| compound | symmetry | case | theory | remark | result |
|---|---|---|---|---|---|
| rhombohedral Sb2Te3 | - | - | r2SCAN+D4 | - | CBM effective mass 0.12 m_0 |
| FeSi-type RuSi | P213 | Fe substituting for Ru, 1 in 32 | PBEsol | doubtful: it includes the strain energy of another functional's geometry | substitutional energy 0.3 eV |
| PdPtS2 | Pmm2 | - | PBEsol | - | lattice parameter a 3.473 Å; lattice parameter b 6.086 Å; unit-cell edge length c 6.942 Å |
| CrI3 | - | 2D sheet | PBEsol | - | computed Eg 1.3 eV |
| In2Al2AsSb3 | Pm | neutral Al-on-In antisite (site 4 of 4), 32-atom cell | PBE | - | computed energy gap between occupied and unoccupied states 0.043 eV |
| Ga4C3(11-20) | R-3m | film thickness 6.7 Å | PBEsol | - | mean distance to the closest neighbouring atom 1.952 Å; film thickness measured between the outermost atomic centers 5.466 Å; shortest interatomic distance 1.929 Å |
| PtTe2 | P-3m1 | - | PBEsol | - | density of states within about 0.2 eV of the Fermi energy 0.419 states/eV per atom |
| orthorhombic BaCl2(001) | - | film thickness 14.0 Å | PBEsol | - | mean distance to the closest neighbouring atom 3.043 Å; film thickness measured between the outermost atomic centers 12.57 Å; shortest interatomic distance 3.006 Å |
| ordered Al0.5Ga0.5N(11-20) | P3m1 | film thickness 9.5 Å | PBE | - | CBM depth below vacuum 3.6 eV |
| MgCd2ZnTeSe3 | P1 | - | PBEsol | - | bulk elastic modulus 50 GPa |
| white tin (Sn) | - | (100) slab, film thickness 17.5 Å | LDA | - | density of states within about 0.2 eV of the Fermi energy 0.531 states/eV per atom |
| Pd5Pt3GeSi7 | Pm | - | PBE | - | density of states within about 0.4 eV of the Fermi energy 0.279 states/eV per atom |